Q: What does r2SCAN's bands and phonons, by Fröhlich's formula give for orthorhombic CaTlBr3 [Cmcm]?
A: The Fröhlich α (electron or hole, whichever is larger) with r2SCAN phonons is 7.3.

Q: What does r2SCAN's bands and phonons, by Fröhlich's formula give for AlAsO4 [I-4]?
A: The Fröhlich α (electron or hole, whichever is larger) with r2SCAN phonons is 7.1.

Q: What does r2SCAN's bands and phonons, by Fröhlich's formula give for tetragonal ZnBeSi2P4 [I-4]?
A: The Fröhlich α (electron or hole, whichever is larger) with r2SCAN phonons is 0.2.

Task: estimate the r2SCAN's bands and phonons, by Fröhlich's formula result for orthorhombic HfCaO3 [Pnma].
Answer: Fröhlich α (electron or hole, whichever is larger) with r2SCAN phonons 3.5

Task: estimate the r2SCAN's bands and phonons, by Fröhlich's formula result for luzonite AlGa3As4 [P-43m].
Answer: Fröhlich α (electron or hole, whichever is larger) with r2SCAN phonons 0.2